Calculated properties

formula, case, method, remark, result
anatase-structured TiO2, "+3% biaxially strained (112) film, C2/c structure, axes as in the parent anatase cell, a ≤ b, single-domain fixed-strain response at 0 K", PBEsol, the same calculation in r2SCAN+rVV10 missed its lab check, out-of-plane ε_r between E = −1 and +1 MV/cm 53.8; through-thickness polarization induced by a 1 MV/cm field 4.67 μC/cm²; dielectric energy storage density under a field of 1 MV/cm perpendicular to the film 2.33 J/cm³
Ruddlesden-Popper Ca3Hf2O7, "stress-free, space group Cmc21, the ideal Ruddlesden-Popper cell's axes a ≤ b, single domain at 0 K and fixed strain", r2SCAN+rVV10 with PBEsol's Born charges and ε∞, not checked against measurements, differential permittivity along b averaged over fields from −1 to +1 MV/cm 20.9; ΔP_b at 1 MV/cm (stiffer polarity) 1.76 μC/cm²; energy stored per unit volume in a 1 MV/cm field along the stiffer of the ±b directions 0.88 J/cm³; b-axis polarization induced by a 1 MV/cm field of the softer polarity 1.77 μC/cm²; b-axis energy storage density (ESD) at 1 MV/cm in the softer sense 0.88 J/cm³
Ruddlesden-Popper Sr2TiO4 with 2 Sr replaced by Pb per 4 formula units, "lowest arrangement found, stress-free, space group P-1, the ideal Ruddlesden-Popper cell's axes a ≤ b, single domain at 0 K and fixed strain", PBEsol, the same calculation in r2SCAN+rVV10 missed its lab check, dielectric constant along a between fields of ±1 MV/cm 89.6; ΔP_a at E = 1 MV/cm 7.85 μC/cm²; stored energy density ∫E dP from 0 to 1 MV/cm along a 3.76 J/cm³
perovskite SrTiO3, "(001) film clamped to the lattice of LaNiO3, space group I4cm, pseudocubic axes a ≤ b, single domain at 0 K and fixed strain", r2SCAN+rVV10 with PBEsol's Born charges and ε∞, "this method missed its lab check; the cell is polar, so this may be a frozen ferroelectric's response; omits the quantum motion that keeps real SrTiO3 non-polar", "out-of-plane ε_r between E = −1 and +1 MV/cm 51.0; out-of-plane ΔP at 1 MV/cm (stiffer polarity) 3.80 μC/cm²; stored energy density U (E = 1 MV/cm, out of plane, stiffer polarity) 1.83 J/cm³"
rutile-type TiO2, "(110) film strained 50% of the way to the lattice of WO2, space group Imma, the ideal rutile cell's axes a ≤ b, single domain at 0 K and fixed strain", LDA, the same calculation in r2SCAN+rVV10 missed its lab check; undoped rutile TiO2 comes out much too soft, out-of-plane ε_r between E = −1 and +1 MV/cm 80.3; through-thickness polarization induced by a 1 MV/cm field 7.02 μC/cm²; dielectric energy storage density under a field of 1 MV/cm perpendicular to the film 3.46 J/cm³
"BaTiO3 (perovskite, 8 f.u. cell, 1 Sn in place of Ti)", "monodomain R3m crystal, stress-free lattice, a ≤ b ≤ c in the pseudocubic frame, fixed-strain values at 0 K", LDA, "the same calculation in r2SCAN+rVV10 missed its lab check; seems to include a switch that may be irreversible; the cell is polar, so this may be a frozen ferroelectric's response", "ΔD/(ε_0 ΔE) along c between E = ±1 MV/cm 218; induced dipole moment per unit volume at 1 MV/cm along +c or −c, whichever is dielectrically stiffer 4.30 μC/cm²; dielectric energy density at 1 MV/cm along the stiffer of the ±c directions 2.01 J/cm³; dielectric polarization induced by a c-axis bias of 1 MV/cm of the softer polarity 34.07 μC/cm²; electrostatic energy density stored under a field of 1 MV/cm applied in the softer sense of the c axis 2.72 J/cm³"
"CaTiO3 (perovskite, 8 f.u. cell, 3 Zr in place of Ti)", "single SQS realization, relaxed to zero stress then held at constant strain, P1 symmetry, a ≤ b ≤ c in the pseudocubic frame, monodomain state at 0 K", LDA, "the same calculation in r2SCAN+rVV10 missed its lab check; seems to include a switch that may be irreversible; the cell is polar, so this may be a frozen ferroelectric's response; r2SCAN+rVV10 overestimates undoped CaTiO3's permittivity", "dielectric constant along a between fields of ±1 MV/cm 137; induced polarization P_ind (1 MV/cm, E ∥ a, stiffer sense) 6.48 μC/cm²; dielectric energy density under 1 MV/cm applied in the less polarizable sense along a 3.06 J/cm³; induced dipole moment per unit volume along a at 1 MV/cm (softer bias polarity) 17.54 μC/cm²; stored energy density ∫E dP from 0 to 1 MV/cm along a, in the softer sense 6.81 J/cm³"
TiO2 in the rutile structure with Al on 1 of the Ti sites and H on 1 of the interstitial sites in 8 formula units, "single-domain (101) thin film coherent with MoO2, at 0 K and constant strain, energetically preferred among sampled configurations, P1 structure, axes of the rutile parent cell", r2SCAN+rVV10 with PBEsol's Born charges and ε∞, "this method missed its lab check; for one orientation of the dopants; the cell is polar, so this may be a frozen ferroelectric's response; undoped rutile TiO2 comes out much too soft", "out-of-plane ε_r between E = −1 and +1 MV/cm 69.2; out-of-plane ΔP at 1 MV/cm (stiffer polarity) 5.93 μC/cm²; stored energy density U (E = 1 MV/cm, out of plane, stiffer polarity) 2.94 J/cm³"
defective BaTiO3 in the perovskite structure with 1 O vacancy and 1 Ti-site Ca per 8 f.u., "lowest-energy configuration found, zero stress, space group P1, pseudocubic axes a ≤ b ≤ c, single-domain response at 0 K and constant strain", r2SCAN+rVV10 with PBEsol's Born charges and ε∞, "this method missed its lab check; a lower form of the perovskite cell exists; functionals give different space groups; seems to include a switch that may be irreversible; the cell is polar, so this may be a frozen ferroelectric's response", "dielectric constant along a between fields of ±1 MV/cm 136; induced polarization P_ind (1 MV/cm, E ∥ a, stiffer sense) 10.32 μC/cm²; dielectric energy density under 1 MV/cm applied in the less polarizable sense along a 3.25 J/cm³; induced dipole moment per unit volume along a at 1 MV/cm (softer bias polarity) 13.51 μC/cm²; stored energy density ∫E dP from 0 to 1 MV/cm along a, in the softer sense 3.43 J/cm³"
perovskite SrHfO3 with 2 Nb for Hf and 1 Sr vacancy in 8 formula units, "lowest arrangement found, stress-free, space group P1, pseudocubic axes a ≤ b ≤ c, single domain at 0 K and fixed strain", LDA, "not checked against measurements; the cell is polar, so this may be a frozen ferroelectric's response", differential permittivity along b averaged over fields from −1 to +1 MV/cm 40.4; ΔP_b at 1 MV/cm (stiffer polarity) 3.47 μC/cm²; energy stored per unit volume in a 1 MV/cm field along the stiffer of the ±b directions 1.73 J/cm³; b-axis polarization induced by a 1 MV/cm field of the softer polarity 3.51 μC/cm²; b-axis energy storage density (ESD) at 1 MV/cm in the softer sense 1.76 J/cm³
Al-doped rutile TiO2 with 2 Al replacing Ti and 1 O vacancy per 8 formula units, "single-domain (101) film held at +1% biaxial strain, 0 K, fixed cell, most favorable configuration found, space group P1, ideal rutile coordinate system", PBEsol, the same calculation in r2SCAN+rVV10 missed its lab check; undoped rutile TiO2 comes out much too soft, "out-of-plane ε_r between E = −1 and +1 MV/cm 68.1; out-of-plane ΔP at 1 MV/cm (stiffer polarity) 5.73 μC/cm²; stored energy density U (E = 1 MV/cm, out of plane, stiffer polarity) 2.80 J/cm³"
perovskite SrTiO3 with 1 La for Sr and 1 Al for Ti in 4 formula units, "lowest arrangement found, (110) film clamped to the lattice of SrRuO3, space group P1, pseudocubic axes a ≤ b, single domain at 0 K and fixed strain", PBEsol, "the same calculation in r2SCAN+rVV10 missed its lab check; functionals disagree on how polar it is; for one orientation of the dopants; seems to include a switch that may be irreversible; the cell is polar, so this may be a frozen ferroelectric's response; omits the quantum motion that keeps real SrTiO3 non-polar", "out-of-plane ε_r between E = −1 and +1 MV/cm 143; out-of-plane ΔP at 1 MV/cm (stiffer polarity) 7.54 μC/cm²; stored energy density U (E = 1 MV/cm, out of plane, stiffer polarity) 3.47 J/cm³"
rutile-type TiO2, "(101) film strained 25% of the way to the lattice of SnO2, space group P21/c, the ideal rutile cell's axes, single domain at 0 K and fixed strain", LDA, the same calculation in r2SCAN+rVV10 missed its lab check; its symmetry isn't settled; undoped rutile TiO2 comes out much too soft, out-of-plane ε_r between E = −1 and +1 MV/cm 282; through-thickness polarization induced by a 1 MV/cm field 24.90 μC/cm²; dielectric energy storage density under a field of 1 MV/cm perpendicular to the film 10.13 J/cm³
TiO2 in the anatase structure with Ti-site substitution of 1 Zr per 8 f.u., "film with 0% biaxial strain in the (101) plane, P-42m symmetry, ideal anatase crystal frame, single-domain state at constant strain and 0 K", PBEsol, the same calculation in r2SCAN+rVV10 missed its lab check, "out-of-plane ε_r between E = −1 and +1 MV/cm 74.0; out-of-plane ΔP at 1 MV/cm (stiffer polarity) 6.29 μC/cm²; stored energy density U (E = 1 MV/cm, out of plane, stiffer polarity) 2.92 J/cm³"
NaCl-type MgO with 4 Be substituted for Mg per 16 formula units, "lowest arrangement found, stress-free, space group Pmn21, pseudocubic axes a ≤ b ≤ c, single domain at 0 K and fixed strain", r2SCAN+rVV10 with PBEsol's Born charges and ε∞, "not checked against measurements; r2SCAN+rVV10 misses the rise in permittivity seen in real (Be,Mg)O films", "ΔD/(ε_0 ΔE) along c between E = ±1 MV/cm 8.63; induced polarization ΔP_c (E ∥ c, 1 MV/cm) 0.68 μC/cm²; ESD at 1 MV/cm along c 0.34 J/cm³"
perovskite SrTiO3, "(001) film clamped to the lattice of SrMoO3, space group Ima2, pseudocubic axes a ≤ b, single domain at 0 K and fixed strain", r2SCAN+rVV10 with PBEsol's Born charges and ε∞, "this method missed its lab check; the cell is polar, so this may be a frozen ferroelectric's response; omits the quantum motion that keeps real SrTiO3 non-polar", out-of-plane ε_r between E = −1 and +1 MV/cm 108; through-thickness polarization induced by a 1 MV/cm field 9.49 μC/cm²; dielectric energy storage density under a field of 1 MV/cm perpendicular to the film 4.54 J/cm³
a (100) superlattice of rutile TiO2 and SiO2, "3 and 3 cation planes in turn, stress-free, space group P2/m, the ideal rutile cell's axes, single domain at 0 K and fixed strain", PBEsol, the same calculation in r2SCAN+rVV10 missed its lab check; undoped rutile TiO2 comes out much too soft, out-of-plane dielectric constant between fields of ±1 MV/cm 23.9; out-of-plane polarisation induced by a field of 1 MV/cm 2.03 μC/cm²; energy stored per unit volume at 1 MV/cm along the layer normal 1.01 J/cm³
Al-doped rutile TiO2 with 2 Al replacing Ti and 1 O vacancy per 12 formula units, "lowest arrangement found, stress-free, space group Pm, the ideal rutile cell's axes a ≤ b, single domain at 0 K and fixed strain", r2SCAN+rVV10 with PBEsol's Born charges and ε∞, "this method missed its lab check; seems to include a switch that may be irreversible; the cell is polar, so this may be a frozen ferroelectric's response; undoped rutile TiO2 comes out much too soft", "ΔD/(ε_0 ΔE) along c between E = ±1 MV/cm 231; induced dipole moment per unit volume at 1 MV/cm along +c or −c, whichever is dielectrically stiffer 13.42 μC/cm²; dielectric energy density at 1 MV/cm along the stiffer of the ±c directions 5.71 J/cm³; dielectric polarization induced by a c-axis bias of 1 MV/cm of the softer polarity 27.32 μC/cm²; electrostatic energy density stored under a field of 1 MV/cm applied in the softer sense of the c axis 5.79 J/cm³"
PbTiO3 perovskite, "(001)-oriented film under -2% biaxial strain, space group P4mm, pseudocubic axes with a ≤ b, single domain, 0 K, constant strain", PBEsol, "the same calculation in r2SCAN+rVV10 missed its lab check; the cell is polar, so this may be a frozen ferroelectric's response", "out-of-plane ε_r between E = −1 and +1 MV/cm 28.1; out-of-plane ΔP at 1 MV/cm (stiffer polarity) 2.34 μC/cm²; stored energy density U (E = 1 MV/cm, out of plane, stiffer polarity) 1.15 J/cm³"
rutile TiO2 with 1 Pb for Ti and 2 F for O in 8 formula units, "lowest arrangement found, stress-free, space group Imm2, the ideal rutile cell's axes a ≤ b, single domain at 0 K and fixed strain", LDA, the same calculation in r2SCAN+rVV10 missed its lab check; undoped rutile TiO2 comes out much too soft, differential permittivity along b averaged over fields from −1 to +1 MV/cm 31.6; ΔP_b at 1 MV/cm (stiffer polarity) 2.70 μC/cm²; energy stored per unit volume in a 1 MV/cm field along the stiffer of the ±b directions 1.35 J/cm³; b-axis polarization induced by a 1 MV/cm field of the softer polarity 2.72 μC/cm²; b-axis energy storage density (ESD) at 1 MV/cm in the softer sense 1.36 J/cm³
LaAlO3 perovskite, "(001)-oriented film under -1% biaxial strain, space group I4/mcm, pseudocubic axes with a ≤ b, single domain, 0 K, constant strain", PBEsol, not checked against measurements, out-of-plane ε_r between E = −1 and +1 MV/cm 27.4; through-thickness polarization induced by a 1 MV/cm field 2.34 μC/cm²; dielectric energy storage density under a field of 1 MV/cm perpendicular to the film 1.18 J/cm³
"SrTiO3 (perovskite, 4 f.u. cell, 1 Ba in place of Sr)", "(110) film at +2% biaxial strain, space group Pm, pseudocubic axes a ≤ b, single domain at 0 K and fixed strain", LDA, "the same calculation in r2SCAN+rVV10 missed its lab check; for one orientation of the dopants; seems to include a switch that may be irreversible; the cell is polar, so this may be a frozen ferroelectric's response; omits the quantum motion that keeps real SrTiO3 non-polar", out-of-plane ε_r between E = −1 and +1 MV/cm 235; through-thickness polarization induced by a 1 MV/cm field 20.75 μC/cm²; dielectric energy storage density under a field of 1 MV/cm perpendicular to the film 7.91 J/cm³
"SrTiO3 (perovskite, 8 f.u. cell, 3 Hf in place of Ti)", "single SQS realization, relaxed to zero stress then held at constant strain, P1 symmetry, a ≤ b ≤ c in the pseudocubic frame, monodomain state at 0 K", PBEsol, "the same calculation in r2SCAN+rVV10 missed its lab check; seems to include a switch that may be irreversible; the cell is polar, so this may be a frozen ferroelectric's response; omits the quantum motion that keeps real SrTiO3 non-polar", differential permittivity along b averaged over fields from −1 to +1 MV/cm 195; ΔP_b at 1 MV/cm (stiffer polarity) 5.07 μC/cm²; energy stored per unit volume in a 1 MV/cm field along the stiffer of the ±b directions 2.40 J/cm³; b-axis polarization induced by a 1 MV/cm field of the softer polarity 29.20 μC/cm²; b-axis energy storage density (ESD) at 1 MV/cm in the softer sense 7.02 J/cm³
"SrTiO3 (perovskite, 8 f.u. cell, 4 Ca in place of Sr)", "one quasi-random cell, (001) film at -1% biaxial strain, space group Pm, pseudocubic axes a ≤ b, single domain at 0 K and fixed strain", LDA, "the same calculation in r2SCAN+rVV10 missed its lab check; the perovskite cell's tilts and polarity may come from its cation order; for one orientation of the dopants; seems to include a switch that may be irreversible; the cell is polar, so this may be a frozen ferroelectric's response; omits the quantum motion that keeps real SrTiO3 non-polar", "out-of-plane ε_r between E = −1 and +1 MV/cm 311; out-of-plane ΔP at 1 MV/cm (stiffer polarity) 5.62 μC/cm²; stored energy density U (E = 1 MV/cm, out of plane, stiffer polarity) 2.60 J/cm³"